[r²SCAN] CrO8Ta2V (Cmmm, No. 65): net magnetization = 0.00 Bohr magnetons per atom
[HSE06@PBE] NaLiS2 (P3m1), +1.5% biaxial strain in the (0001) plane, other dimensions held: calculated smallest valence-to-conduction band gap at the same k-point = 2.317 eV
[optB88-vdW] Y2Bi2NCl (P3m1): calculated band gap Eg = 0.00 eV
[PBE+D3(BJ)] O3S3Sb4 (C2, No. 5): hole effective mass (harmonic mean over directions) = 0.928 mₑ, modulus of rigidity (Hill average) = 9.35 GPa, Hill-averaged Young's modulus = 23.80 GPa, isotropic Poisson ratio (VRH) = 0.273